Computed values

Sc5As4Se (Immm) by r²SCAN => energy of formation -1.68 eV per atom
Tm4N3Se(01-18) surface (R-3m) by r²SCAN => work function 2.09 eV
VMg2O3 (Immm) by HSE06 => largest atomic moment 2.18 μB, magnetisation 0.00 T, lead of parallel spins over the best other order -180 meV per magnetic atom
MoRh16Pt7 (Cm) by r²SCAN => computed band gap 0.00 eV
La3Ni (Pnma), (001) surface by r²SCAN => surface energy 0.82 J/m²
Cu4SrAs2(11-20) surface (R-3m) by GGA-PBEsol => work function 3.91 eV
C15 ZrFe2 (Fd-3m), face: (1 1 1), rich: Fe by r²SCAN => surface energy of the lowest termination of (111) at the Fe-rich limit 2.29 J/m², work function of the lowest termination of (111) at the Fe-rich limit 3.68 eV
ReHf3 (Immm) by r²SCAN => energy of formation -0.23 eV per atom
SnZn5La2 (Cmcm) by a learned potential, on slabs that it relaxed and DFT didn't => mean surface energy of the equilibrium shape, from slabs that a learned potential relaxed and DFT didn't 1.24 J/m², share of the equilibrium shape on its main form of face, from slabs that a learned potential relaxed and DFT didn't 39 %, flatness of the equilibrium shape, from slabs that a learned potential relaxed and DFT didn't 1.06, elongation of the equilibrium shape, from slabs that a learned potential relaxed and DFT didn't 1.01, sphericity of the equilibrium shape, from slabs that a learned potential relaxed and DFT didn't 0.96
AlCo2Si2 (P-3m1), point defect As_i by r²SCAN (remark: with one Al atom pushed out of its site, with the framework broken) => binding energy of one added As atom -2.26 eV
Ga2LiAsSe2 (I-4m2) by r2SCAN+rVV10 => energy of formation -0.82 eV per atom
CuGa5Se8 (C2), (110) surface by r2SCAN+rVV10 => surface energy 0.64 J/m²
PtCuLa4Ba2O10 (Cmmm), point defect He_i by r²SCAN => binding energy of one added He atom -1.03 eV, volume that one added He atom takes up 4.2 Å³, change of the cell's net moment with one He atom added 0.00 μB
Zr3MgN4 (I4/mmm), dilute Co impurity by GGA-PBEsol => heat of solution of Co on Mg's site 1.69 eV, heat of solution of Co on Mg's site at saturation 1.69 eV, change of volume by one atom of Co on Mg's site -1.7 Å³
Ni4CuLa5Sr5O20 (P1) by r2SCAN+U => shear modulus 79 GPa, Young's modulus 201 GPa
LiTeBr4(010) surface (Cccm) by r2SCAN+rVV10 => surface energy 0.24 J/m²
In3CoBi12O28(40-1) surface (C2), spin-restricted by r²SCAN (remark: may be polar) => surface energy 0.71 J/m²
pyrochlore Mn2Y2O7, neutral point defect v_O by r²SCAN => change of the net moment by a vacancy 2 μB
Sn4CaTe5 (I4/mmm) by r2SCAN+rVV10 => energy of formation -0.60 eV per atom
ZnMn7N2 (P4/mmm) by r²SCAN => shear modulus 94 GPa, Young's modulus 229 GPa
Ru8Al7MnO32 (P-1) by r²SCAN => computed band gap 0.00 eV
Ni4Cu5 (I4/mmm) by r²SCAN => density 9.28 g/cm³, energy above competing phases 44 meV/atom, cohesive energy 4.19 eV/atom, states at Fermi level 0.59 per eV per atom
Zr4Sr3RaO12 (I4mm) by r2SCAN+rVV10 => energy of formation -3.60 eV per atom
ZnCdSe2 (P-4m2), neutral point defect v_Cd, cadmium chemical potential at its upper limit by r2SCAN+rVV10 => defect formation energy 3.51 eV
Bi4Pb5 (P21/m) by r2SCAN+rVV10 => net moment 0.00 μB per atom
Mg2ThSi2 (P4/mmm) by r²SCAN => computed band gap 0.00 eV
Sr16Ge15SiO48 (Fm-3m) by r2SCANh => energy of formation -2.48 eV per atom
OsNb36Si23(011) surface (Pmm2) by r²SCAN => surface energy 2.19 J/m²
NiHf3N (Cmcm) by r²SCAN => volume 15.5 Å³ per atom
Mn4NdSi2 (Cmmm) by r²SCAN (remark: 4f moments left out) => largest atomic moment 3.70 μB, magnetisation 0.00 T, size of the spin polarisation at Fermi level 0.00 %
AgGaTeSe (I212121) by HSE06 => computed least direct gap 1.33 eV
Rh6Ti5Ge (P2/m) by r²SCAN => density 8.86 g/cm³, energy above competing phases 23 meV/atom, cohesive energy 5.81 eV/atom, states at Fermi level 0.35 per eV per atom